DFT results

Within HLE17, Ge$_{2}$Pt$_{3}$SiTi$_{3}$ (Imm2) ((001) in-plane biaxial strain of +1.6%) is found to have an electron band mass of 0.50 m_e.
Within DFT (PBEsol), Tl4SnSe8 (R3m) (-2.25% uniaxial strain along [0001]) is found to have a volume of 28 Å3/atom.
AuSnAs (C2) was studied in hybrid DFT (HSE06), where its theoretical band-gap energy equals 0.2 eV.
HfZr2VN4 (C2) (spins ferromagnetic) was studied in HISS, where its theoretical band-gap energy equals 0.0 eV.
Al$_{4}$Au$_{3}$GeLa$_{2}$ (P-4m2) was studied in PET-OMat-S (machine-learned potential) (remark: without LO-TO splitting), where its highest phonon wavenumber at q = 0 (without LO–TO splitting) equals 317 cm-1.
Within PET-OMat-S (machine-learned potential), MgPb$_{2}$SeTe$_{2}$ (I4/mmm) is found to have a single-crystal elastic constant C44 of 13.43 GPa, a Poisson's ratio (Hill) of 0.239, an isotropic aggregate V$_{P}$ of 3.017 km/s, a v$_{t}$ (polycrystal) of 1.767 km/s and a θ$_{D}$^el of 184.1 K.
MgPb$_{2}$S$_{6}$Zn$_{3}$ (Pm) was studied in vdW-DF-C09, where its directional harmonic mean hole mass ⟨1/m$_{h}$*⟩⁻¹ equals 0.701 m_e.
Co$_{4}$CuPt$_{5}$ (P4/mmm) ((001) plane strained biaxially by +3%, remaining dimensions unchanged) was studied in DFT (PBEsol), where its magnetic moment per atom equals 1.0 Bohr magnetons per atom.